Computed values

r2SCAN run on cubic Zn4MoHf (F-43m, #216) finished: formation energy = -0.2 eV/atom
r2SCAN run on BaMg2Ge2 (I4/mmm) finished: formation energy = -0.6 eV/atom
r²SCAN0 run on double perovskite TaAlSr2O6 finished: formation energy = -3.4 eV/atom
r2SCAN run on orthorhombic ThBN (Cmcm, #63) finished: formation energy = -1.3 eV/atom
r2SCAN run on Sc4Os7Ge6 (Im-3m) finished: formation energy = -0.5 eV/atom
r²SCAN+rVV10 run on monoclinic TaTiCaNaO6 (Pc, #7) finished: formation energy = -3.2 eV/atom
r²SCANh run on rhombohedral HfCaN2 (R-3m, #166) finished: formation energy = -1.8 eV/atom
HSE06 run on rhombohedral AlCdSbSe (R3m, #160) finished: formation energy = -0.6 eV/atom